First-principles data

Task: estimate the vdW-DF-cx result for the lead bismuth vanadium oxide Pb$_3$BiV$_3$O$_{12}$ (No. 9).
Answer: calculated least direct gap 2.68 eV

Task: estimate the LAK result for Ba$_3$Gd$_2$P$_4$S$_{16}$ (No. 60) (with r2SCAN cell and atomic positions).
Answer: calculated least direct gap 2.92 eV

Experiment gives PrScO3 (Pnma) a band gap of 4.74 eV.
Task: estimate the DD-r2SCANH result for perovskite praseodymium scandate (with r2SCAN cell and atomic positions) (remark: 4f levels left out).
Answer: calculated least direct gap 6.94 eV

When FeP4 (P21/c) is measured, the band gap is 0.32 eV (monoclinic, 300 K, thermal gap, twice the resistivity activation energy, resistivity vs temperature).
Q: What does B3LYP give for alpha-iron tetraphosphide (with r2SCAN cell and atomic positions)?
A: The calculated least direct gap is 2.59 eV.